Computed values

Compound	Case	Theory	Remark	Result
thermal ALD of Pt on Pt(111) from Pt(CH3)2(CO)2, then N2H4	doses: 10 Pa for 2 s then 100 Pa for 10 s, with 5 s purges	a mean-field microkinetic model on rev-vdW-DF2 (worse than guessing on published processes)	this model missed its lab check; the model has no sink for the precursor's carbon, so any that stays limits growth; self-limited growth, with solid C favoured	net GPC (Pt, 100 °C) 6.0 atoms/nm²; net GPC (Pt, 200 °C) 6.6 atoms/nm²; net GPC (Pt, 300 °C) 6.1 atoms/nm²
thermal ALD of PtSi on Si-terminated PtSi(011) (axes b < a < c) from Pt(CH2CHCH2)2, then SiH4	doses: 10 Pa for 2 s then 100 Pa for 10 s, with 5 s purges	a mean-field microkinetic model on r²SCAN+rVV10//rev-vdW-DF2 (worse than guessing on published processes)	this model missed its lab check; growth from the precursor alone may be false; the model has no sink for the precursor's carbon, so any that stays limits growth; saturation is unsure, as dense layers rebuild the surface; self-limited growth, off the film's composition	net GPC (Pt, 200 °C) 0.54 atoms/nm²; net GPC (Si, 200 °C) 0.37 atoms/nm²